Computed values

| Formula | Space group | Method | Remark | ΔH_mix relative to PtCu₃ (Pm3̄m) and PtAg₃ (Pm3̄m) [meV per atom] |
|---|---|---|---|---|
| Pt₂Cu₅Ag | I4/mmm, no. 139 | r²SCAN+D3(BJ)-ATM+SOC | doubtful: the cell and its end members may not have kept one structure | 55.94 |